Simulation summary

formula, case, functional, remark, result
gas-phase reaction SiI3OC(CH3)(CHC(CH3)(O)) → SiIOC(CH3)(CHC(CH3)(O)) + I2, -, CCSD(T)//PBE0-D3(BJ), not checked against measurements, ΔrH(298 K) 189.7 kJ/mol
the gas-phase reaction SiMe3(OMe) + HF → SiMe3F + MeOH, -, ωB97M(2)//PBE0-D3(BJ), not checked against measurements, ΔH_rxn at 298 K -44.9 kJ/mol
"ZnCl2 + SiCl3 → ZnCl + SiCl4 (abstraction, gas phase)", -, ωB97M-V//ωB97X-D3(BJ), -, ΔrH(298 K) -36.2 kJ/mol; reaction Gibbs energy ΔrG at 100 °C and 1 bar -29.5 kJ/mol; reaction Gibbs energy ΔrG at 200 °C and 1 bar -28.0 kJ/mol; reaction Gibbs energy ΔrG at 300 °C and 1 bar -26.4 kJ/mol; reaction Gibbs energy ΔrG at 400 °C and 1 bar -25.0 kJ/mol
homogeneous gas-phase protolytic reaction between MoO2I2 and N2H4 producing MoO2(NH2NH)I and HI, -, ωB97M-V//ωB97X-D3(BJ), this method missed its lab check on transition metals' reaction enthalpies, ΔrH(298 K) 7.7 kJ/mol; reaction Gibbs energy ΔrG at 100 °C and 1 bar 12.4 kJ/mol; reaction Gibbs energy ΔrG at 200 °C and 1 bar 13.5 kJ/mol; reaction Gibbs energy ΔrG at 300 °C and 1 bar 14.4 kJ/mol; reaction Gibbs energy ΔrG at 400 °C and 1 bar 15.1 kJ/mol
gas-phase reaction CF3C(O)CCOH → OHCCCO + CF3, -, ωB97M-V//PBE0-D3(BJ), not checked against measurements, ΔrH(298 K) 309.6 kJ/mol
gas-phase reaction Ga(OMe)3 + H2O → Ga(OH)(OMe)2 + MeOH, -, PBE0-D3(BJ), not checked against measurements, ΔH_rxn at 298 K -3.7 kJ/mol; reaction entropy at a temperature of 298 K and a pressure of 1 bar 16 J/(mol K)
the gas-phase insertion Co(tmeda)Cl2 + SiCl2 → Co(SiCl3)(tmeda)Cl, tmeda: tetramethylethylenediamine, PBE0-D3(BJ)//ωB97X-D3(BJ), the same calculation in ωB97M-V missed its lab check on transition metals' reaction enthalpies, ΔrH(298 K) -147.4 kJ/mol
gas-phase reaction Te(NEt2)2 + NH3 → Te(NH2)(NEt2) + HNEt2, -, ωB97M-V//PBE0-D3(BJ), not checked against measurements, "ΔH_rxn at 298 K 5.9 kJ/mol; ΔG (298 K, 1 bar) -6 kJ/mol; ΔG (500 K, 1 bar) -15 kJ/mol; ΔG (700 K, 1 bar) -25 kJ/mol"
gas-phase reaction B(NEt2)3 + HF → BF(NEt2)2 + HNEt2, -, CCSD(T)//PBE0-D3(BJ), not checked against measurements, ΔH_rxn at 298 K -67.4 kJ/mol
gas-phase reaction HfCl4 + Si(CH3)(OSiH3)3 → Hf(CH3)Cl3 + SiCl(OSiH3)3, second reactant: a molecular model of a methyl; surface modeled: a low-k organosilicate, CCSD(T)//ωB97X-D3(BJ), not checked against measurements, ΔrH(298 K) 93.7 kJ/mol
gas-phase reaction SiCl3OCH(CH3)2 → SiCl3OC(CH3)2 + H, -, optB88-vdW//PBE0-D3(BJ), not checked against measurements, ΔrH(298 K) 388.5 kJ/mol
the gas-phase reaction W(OEt)6 → WH(OEt)5 + MeCHO, -, r²SCAN-D4//PBE0-D3(BJ), not checked against measurements, ΔH_rxn at 298 K 166.7 kJ/mol
gas-phase reaction SiCl3N(CH3)2 → SiCl3N(CH2)(CH3) + H, -, ωB97M-V//PBE0-D3(BJ), not checked against measurements, ΔrH(298 K) 390.2 kJ/mol
gas-phase reaction CoCp(CO) + SiF(OH)(OSiH3)2 → CoH(OSiF(OSiH3)2)Cp(CO), second reactant: a molecular model of a silanol beside a fluoride; surface modeled: silica, PW6B95-D3(BJ)//ωB97X-D3(BJ), "not checked against measurements; a species has a lower, rearranged form", ΔrH(298 K) 12.5 kJ/mol
gas-phase reaction HfCpCl3 + Si(OCH3)(OSiH3)3 → Hf(OSi(OSiH3)3)Cl3 + cyclo[CH(CH3)CHCHCHCH], second reactant: a molecular model of a methoxy group; surface modeled: silica, r²SCAN-D4//ωB97X-D3(BJ), not checked against measurements, ΔrH(298 K) -49.6 kJ/mol
the gas-phase reaction Mo(OtBu)6 → Mo(OH)(OtBu)5 + Me2C=CH2, -, ωB97M(2)//PBE0-D3(BJ), not checked against measurements, ΔH_rxn at 298 K 59.9 kJ/mol
gas-phase reaction Ni(EtCp)2 → Ni(EtCp)(CH3) + cyclo[C(CH2)CHCHCHCH], -, RPBE//PBE0-D3(BJ), not checked against measurements, ΔrH(298 K) 182.4 kJ/mol
gas-phase oxidative addition Pt(CH3)2(cod) + SiH4 → PtH(SiH3)(CH3)2(cod), "cod: 1,5-cyclooctadiene", PW6B95-D3(BJ)//ωB97X-D3(BJ), "the same calculation in ωB97M-V missed its lab check on transition metals' reaction enthalpies; a species has a lower, rearranged form", ΔrH(298 K) 16.6 kJ/mol
homogeneous gas-phase protolytic reaction between HfCl4 and N2H4 producing Hf(NH2NH)Cl3 and HCl, -, PW6B95-D3(BJ)//ωB97X-D3(BJ), the same calculation in ωB97M-V missed its lab check on transition metals' reaction enthalpies, ΔrH(298 K) 21.2 kJ/mol
gas-phase reaction cyclo[C(CH2CH3)CH2CH2CH2CH2CH] → cyclo[C(CH2CH3)CH2CH2CH2CHCH] + H, -, RPBE//PBE0-D3(BJ), not checked against measurements, ΔrH(298 K) 312.2 kJ/mol
gas-phase reaction cyclo[CH(CH2CH3)CH2CH2CH2CH2] → cyclo[CH2CH2CH2CH2CH] + C2H5, -, ωB97M-V//PBE0-D3(BJ), -, ΔrH(298 K) 352.8 kJ/mol
gas-phase reaction B(vinyl)Cl2 → BHCl2 + C2H2, -, PBE0-D3(BJ), not checked against measurements, ΔH_rxn at 298 K 226.3 kJ/mol; reaction entropy at a temperature of 298 K and a pressure of 1 bar 141 J/(mol K)
gas-phase ligand-exchange reaction AlF3 + Al(C2H5)3 → Al(C2H5)F2 + Al(C2H5)2F, -, CCSD(T)//ωB97X-D3(BJ), not checked against measurements, ΔrH(298 K) -31.3 kJ/mol
gas-phase reaction SiH2(NEt2)2 → Si(NEt2)2 + H2, -, r²SCAN-D4//PBE0-D3(BJ), -, ΔH_rxn at 298 K 143.9 kJ/mol